We ran rev-vdW-DF2//r2SCAN+rVV10 on the reaction O-AlMe2* + O → O-AlMe(CH2)* + OH (hydrogen abstraction by a radical; following O-H* + AlMe3 → O-AlMe2* + CH4; the grafted Al is bonded to one O and one OH of the surface) on α-cristobalite SiO₂(101) with 4.9 single Si-OH groups per nm² (1.63 nm² cell) (remark: not checked against measurements) and found that its adsorption energy of the reactant before it reacts (negative values mean binding) is -0.70 eV and its reaction energy from separated reactants to separated products is -0.27 eV.

We ran r²SCAN on hydrogen interstitial (H_i) in amorphous InGaZnO₄ (charge +1, as a hydroxyl whose O is bonded to Zn at 2.00 Å, Zn at 2.03 Å, Zn at 2.04 Å, with the next O 1.81 Å from H) (remark: a learned potential made the glass; this method's wavenumbers just missed their lab check) and found that its harmonic O–H stretch wavenumber is 3456 cm-1, its O–H bond length is 0.978 Å and its Bader charge on H is 0.61 e.

We ran HSE on an N vacancy with added F near the interface of Al2O3 on GaN(0001) (1.5 Å into the GaN from interface 1, the Ga face, (0001), of GaN against Al2O3) (remark: one site in one model; the defect moves or rebonds away from this site; includes a wider rearrangement of the stack; not checked against measurements) and found that its binding energy (positive if bound) relative to interstitial F 5.1 Å into the GaN (Fermi level at the VBM of GaN) is 2.17 eV, its binding energy (positive if bound) relative to interstitial F 5.1 Å into the GaN (Fermi level at mid-gap of GaN) is 3.54 eV and its binding energy (positive if bound) relative to interstitial F 5.1 Å into the GaN (Fermi level at the CBM of GaN) is 2.34 eV.

We ran CCSD(T)//ωB97X-D3(BJ) on the removal of one chlorine atom from an isolated Cl₂O molecule to leave ClO (remark: not checked against measurements) and found that its bond strength (BDE, 0 K) is 1.43 eV.

We ran ωB97X-V on the first-order saddle point on the gas-phase ligand-exchange pathway from WOCl₄ + AlH₃ to WH(O)Cl₃ + AlH₂Cl (singlet path, step 2 of 2) and found that its Al–Cl distance (bond formed in the reaction) is 2.22 Å and its Mayer bond order of the Al–Cl bond formed in the reaction is 0.79.

When gaseous TaH2Cl2 (name: dichlorodihydridotantalum) is calculated with ωB97X-D3(BJ), the Ta(center)–H(ligand) distance is 1.749 Å, the Ta(center)–Cl(ligand) distance is 2.271 Å, the angle Cl-Ta-Cl is 133 °, the Cl-Ta-H bond angle is 104 ° and the angle H-Ta-H is 103 °.

When the reaction Hf(NMe2)4 → C8H23HfN4* + H* (by C-H scission; Hf(NMe2)4 = tetrakis(dimethylamido)hafnium) at a full inhibitor layer of hexafluoroacetylacetone (enol) (bound by Hhfac → C5HO2F6* + ½ H2; 2.0 per nm²), less one molecule per cell, on bare W(110) surface (1.48 nm² cell, gas at 10 Pa) is calculated with transition-state theory on optB88-vdW//r2SCAN+rVV10 (remark: not checked against measurements; with estimated vibrations), the log₁₀ of the net reaction rate per surface site (s⁻¹) at 150 °C, side reactions ignored is 3.5, the log₁₀ of the net reaction rate per surface site (s⁻¹) at 250 °C, side reactions ignored is 1.6 and the log₁₀ of the net reaction rate per surface site (s⁻¹) at 350 °C, side reactions ignored is 0.3.

We ran PBE0-D3(BJ)//ωB97X-D3(BJ) on gas-phase negative ion formation via e⁻ + C₂F₅COF → CF₂CF₂CFO⁻ + F (parent molecule: pentafluoropropionyl fluoride) (remark: not checked against measurements) and found that its thermodynamic threshold energy at 0 K is 3.10 eV.

When an O atom (bonded to 2 In and 1 Ga; to 3 In and 1 Ga without the defect; 3.64 Å from the defect) at interstitial H (charge -1; as a hydroxyl; nearest metals Ga at 2.5 Å, In at 2.7 Å, Ga at 3.2 Å, In at 3.2 Å and Ga at 3.5 Å) in amorphous In-Ga-Zn oxide (In:Ga:Zn = 2:2:1) is calculated with r²SCAN (remark: such values missed their lab check; a learned potential made the glass; it may ionize in a larger cell; metals trap two of the electrons, and in HSE06 such forms are almost never as stable as charge +1; includes a lasting rearrangement of the glass), the ¹⁷O NMR quadrupolar coupling parameter C_Q is 4.77 MHz and the η_Q is 0.89.

We ran PBEsol ΔSCF on r2SCAN geometries on the N-vacancy pair (N_C–V_C) in cubic diamond (carbon) (charge +1, atom: N with 3 C at 1.48 Å, part of the defect) (remark: such values missed their lab check) and found that its N 1s XPS chemical shift vs. N on the C site (q = +1) is -3.19 eV.

We ran rev-vdW-DF2 on r2SCAN+rVV10 geometries on isolated Pt atom on a suspended pristine 1H-MoS₂ monolayer (remark: the same calculation in r2SCAN+rVV10 missed its lab check) and found that its binding strength at the deepest site, measured from the isolated atom (positive if bound) is 3.08 eV and its penetration transition-state energy vs. free atom is 1.60 eV.

When NH₃ adsorbed on Mo(321) (1.11 nm² cell) is calculated with RPBE//rev-vdW-DF2 (remark: a forced packing, past saturation), the E_ads per adsorbate at 10.8 nm⁻² (average, negative = bound) is 0.14 eV.

When SiIOC(CH₃)(CHC(CH₃)(O))_ads → acac_ads + SiI_ads on IrSi(011) (Si termination, b < a < c) (acac: acetylacetonate) is calculated with harmonic transition-state theory on optB88-vdW//rev-vdW-DF2 (remark: the same calculation in rev-vdW-DF2 missed its lab check on barriers; an adsorbate has partly split; a much lower path may exist), the log10 of the backward rate constant in site⁻¹ s⁻¹ at 300 °C and unit coverages is 11.5.

When thermal ALD of CoSi on Co/Si-terminated CoSi(100) from CoCp(CO)2, then SiH3N(CH3)2 (doses: 10 Pa for 2 s then 100 Pa for 10 s, with 5 s purges) is calculated with a mean-field microkinetic model on r2SCAN+rVV10//rev-vdW-DF2 (worse than guessing on published processes) (remark: this model missed its lab check; growth from the precursor alone may be false; the model has no sink for the precursor's carbon, so any that stays limits growth; the slab's lower magnetic state isn't used; no growth of CoSi, with solid C favoured; that may be false, as this functional puts deposition too far uphill), the net areal density of Co atoms added per cycle at 100 °C is 0.00 atoms/nm², the net areal density of Si atoms added per cycle at 100 °C is 0.00 atoms/nm², the net areal density of Co atoms added per cycle at 200 °C is 0.00 atoms/nm², the net areal density of Si atoms added per cycle at 200 °C is 0.00 atoms/nm², the net areal density of Co atoms added per cycle at 300 °C is 0.00 atoms/nm² and the net areal density of Si atoms added per cycle at 300 °C is 0.00 atoms/nm².

When cleavage on the (110) plane of CaF2 (space group Fm-3m) (fluorite-type structure, cut between atomic planes 1.92 Å apart, with Ca and F outermost on both sides) is calculated with r²SCAN, the cohesive stress at a rigid separation of 1.05 Å is 8.69 GPa, the cohesive stress at a rigid separation of 1.4 Å is 5.86 GPa, the cohesive stress at a rigid separation of 1.9 Å is 3.24 GPa, the cohesive stress at a rigid separation of 2.6 Å is 1.19 GPa and the cohesive stress at a rigid separation of 3.6 Å is 0.12 GPa.

When a Ga atom (bonded to 4 O; 3.42 Å from the defect) at an O vacancy holding two H (charge +2; as one H on metal and a hydroxyl; the missing O was bonded to 3 Ga; nearest metals Ga at 1.8 Å, Ga at 1.8 Å, Ga at 2.6 Å, Ga at 3.1 Å and Ga at 3.5 Å) in amorphous Ga₂O₃ (a-Ga₂O₃) is calculated with r²SCAN (remark: not checked against measurements; a learned potential made the glass; without the cell's charged background, about 0.2 eV higher per unit of positive charge; with the core hole its sign may differ), the Ga 1s binding energy shift without final-state effects, relative to the Ga average in the defect-free film is 0.52 eV and the Ga 1s binding energy shift without final-state effects, relative to the same atom in the absence of the defect is 0.57 eV.